{"formula": "monoclinic Co2PdNi3", "sg": "P2/m", "xc": "MACE-MPA-0 (machine-learned potential)", "E_form [eV atom⁻¹]": 0.05}
{"formula": "orthorhombic Rb2PbTe2", "sg": "Ibam", "xc": "HSE06", "E_form [eV atom⁻¹]": -0.85}
{"formula": "Nb3Cr5", "sg": "Im-3m", "xc": "LDA", "remark": "doubtful: it includes the strain energy of another functional's geometry", "E_form [eV atom⁻¹]": 0.12}
{"formula": "Ca3In4O9", "sg": "R32", "xc": "WC", "remark": "doubtful: it includes the strain energy of another functional's geometry", "E_form [eV atom⁻¹]": -2.14}
{"formula": "tetragonal NaIn3P2Te2", "sg": "P-4m2", "xc": "r2SCAN", "E_form [eV atom⁻¹]": -0.53}
{"formula": "In2AlPAs2", "sg": "P-3m1", "xc": "BEEF-vdW", "E_form [eV atom⁻¹]": -0.05}
{"formula": "monoclinic SnSi4Ge4C", "sg": "Cm", "xc": "HSE06", "E_form [eV atom⁻¹]": 0.23}
{"formula": "triclinic C50H56F4N4O2", "sg": "P-1", "xc": "rMS-RPBEl", "remark": "doubtful: it includes the strain energy of another functional's geometry", "E_form [eV atom⁻¹]": -0.12}